{"compound": "amorphous InGaZnO_x (In/Ga/Zn molar ratio 4/1/1)", "system": "Zn atom (bonded to 4 O; 4.00 Å from the defect) at an O vacancy (charge 0; the missing O was bonded to 4 In; nearest metals In at 1.8 Å, In at 2.1 Å, In at 2.2 Å, In at 2.8 Å and In at 3.5 Å)", "method": "DFT-r2SCAN", "remark": "not checked against measurements; a learned potential made the glass; includes a lasting rearrangement of the glass; with the core hole its sign may differ", "initial-state contribution to the Zn 1s binding energy shift from the average over Zn atoms in the defect-free film [eV]": -0.05, "initial-state Zn 1s core-level binding energy shift relative to the same atom in the defect-free structure [eV]": 0.00}
{"compound": "(111) face of silicon with one OH grafted onto each outermost silicon atom", "system": "band of the Si-O stretch of OH bonded to Si (5 modes per cell) at the reacting site before the step O-H* + MoO2Cl2 → O-MoO2Cl* + HCl, cell area 1.2 nm²", "method": "rev-vdW-DF2", "remark": "an idealized termination", "average bond length for the stretching mode [Å]": 1.688}
{"compound": "ZB GaAs", "system": "defect pair of a gallium vacancy and oxygen incorporated on the arsenic sublattice, spin magnetic moments of 1 and 0 μB in charge states -1 and -2, respectively", "method": "r²SCAN + one-dimensional multiphonon theory with HSE06 coupling", "remark": "other routes probably dominate; such values missed their lab check badly, and real capture can be far faster", "σ_n (direct multiphonon, 300 K, q = -1) [cm²]": 2.4e-22}
{"compound": "amorphous InGaZnO4 of low density (5.24 g/cm³)", "system": "Ga atom (bonded to 4 O; 3.46 Å from the defect) at an O vacancy (charge +2; the missing O was bonded to 1 In, 1 Ga and 1 Zn; nearest metals Zn at 1.8 Å, In at 2.3 Å, Ga at 2.5 Å, Ga at 3.5 Å and In at 4.0 Å)", "method": "LAK on r²SCAN geometries", "remark": "such values missed their lab check; a learned potential made the glass; includes a lasting rearrangement of the glass", "⁷¹Ga C_Q [MHz]": -17.1}
{"compound": "hydrolytic cleavage of the silicon–oxygen bond of the SiO2 model compound SiF3-OSi(OH)3 by H2O in an aqueous medium", "system": "neat H₂O, associative path, 2 added explicit H₂O", "method": "ωB97M-V/SMD//B3LYP-D4", "remark": "this method missed its lab check; the change with temperature is unreliable", "Gibbs energy of activation at 80 °C taken as the largest increase from the reactants or any preceding minimum [kJ mol⁻¹]": 44.9, "log10 k (Eyring, per bond, k in s⁻¹, 80 °C, pure water)": 6.2, "Gibbs energy of activation at 160 °C taken as the largest increase from the reactants or any preceding minimum [kJ mol⁻¹]": 60.3, "log10 k (Eyring, per bond, k in s⁻¹, 160 °C, pure water)": 5.7}
{"compound": "Mn diffusion along the Σ13 (510)[001] symmetric tilt grain boundary in fcc Cu", "method": "DFT-PBEsol", "remark": "the same calculation in r2SCAN missed its lab check", "segregation energy from the energetically most favorable site in bulk copper (negative if exothermic) [eV]": -0.41}
{"compound": "[RuO2(C2O4)(H2O)] (solvent: water)", "system": "trigonal bipyramidal, triplet, ligand bound by 2 carboxyl O; ligand, in any protonation state: oxalate", "method": "B3LYP-D4/C-PCM with no outer waters", "minimum Ru–O_carboxyl bond distance [Å]": 1.935, "longest bonded Ru–O(carboxy) distance [Å]": 2.009, "Ru–O distance (terminal oxo) [Å]": 1.699, "ruthenium–water bond length [Å]": 2.102}
{"compound": "adsorbate-free InSb(110)", "system": "reaction Si2H6(g) → SiH3* + SiH3* (dissociative adsorption; SiH3 goes to the In atom and SiH3 to the Sb atom) at two bonded surface atoms (bare In and bare Sb), 1.80 nm² surface cell", "method": "ωB97M-V//r²SCAN+rVV10", "remark": "not checked against measurements", "ΔE_ads before reaction (negative if bound) [eV]": -0.61, "reaction energy relative to the separated reactants [eV]": -0.82}
{"compound": "HCl-induced splitting of ScF2(H2O)-NHSc(OH)2(H2O) (ScN model cluster) at its Sc–N bond under aqueous conditions", "system": "explicit solvation by 3 extra waters, 1 molar etchant in preassociated form, bond from metal to entering group formed first", "method": "ωB97M-V/C-PCM//B3LYP-D4", "remark": "this method missed its lab check; the change with temperature is unreliable; the metal has fewer neighbors than in many solids, so may react far more easily than its film; the metal may hold too few waters; ωB97M-V's barriers on metals are below measured ones; forms with a further bridge, which can be much lower, were left out", "log₁₀(k_TST/s⁻¹) per bond (80 °C, [preassociated etchant] = 1 M)": 3.4}
{"compound": "2H-MoTe2 (space group P63/mmc) with P replacing 1% of the Te atoms (2.6×10²⁰ cm⁻³)", "system": "layered crystal in bulk form, neutral dopant superlattice, r2SCAN+rVV10 cell parameters of the undoped host, SOC excluded", "method": "LAK on r²SCAN+rVV10 geometries", "remark": "not checked against measurements; one dopant per cell can't show mixed charge states", "free carriers per dopant in the host bands": 0.00}
{"compound": "α-cristobalite SiO2(101) with 4.9 single silanols per nm², then modified (added HCl: 4.9 per nm²)", "system": "recoil ejection of HCl from the surface, kick along the outward normal to the group HCl as a whole, which has no covalent bonds to the surface and whose H lies 0.34 Å below the highest atom, 1.63 nm² cell at 0 K, one trajectory after a recoil of 0.6858 eV", "method": "r²SCAN molecular dynamics", "force pulling the HCl fragment back toward the surface at 28.3 fs [eV/Å]": 0.24, "force pulling the HCl fragment back toward the surface at 56.8 fs [eV/Å]": 0.25, "force pulling the HCl fragment back toward the surface at 89.8 fs [eV/Å]": 0.20, "force pulling the HCl fragment back toward the surface at 128.8 fs [eV/Å]": 0.16, "force pulling the HCl fragment back toward the surface at 170.8 fs [eV/Å]": 0.12, "force pulling the HCl fragment back toward the surface at 220.3 fs [eV/Å]": 0.10}
{"compound": "monoclinic Ga2O3", "system": "defect pair of a gallium vacancy and sulfur incorporated on the oxygen sublattice, charge 0, spin 1/2, on the Ga site with 4 O at a mean 1.84 Å and the O site with 3 Ga at a mean 1.87 Å, about C1 symmetry, nucleus: Ga with 3 O at 1.83 to 1.87 Å and 1 S at 2.30 Å, 2.3 Å from the atom with the most spin", "method": "DFT-HSE06", "remark": "a lower, rearranged state exists; the isotropic part lacks core polarization", "gallium-69 hyperfine parameter along the principal axis of weakest coupling [MHz]": -63.1, "middle principal value of A(⁶⁹Ga) by magnitude [MHz]": -70.8, "⁶⁹Ga A-tensor eigenvalue of largest magnitude [MHz]": -73.8}